stibnite Sb2S3 by revPBE+D3 → E_f -0.35 eV atom⁻¹ [observed: formation enthalpy -36 kcal/mol, or -0.312 eV/atom (298 K)]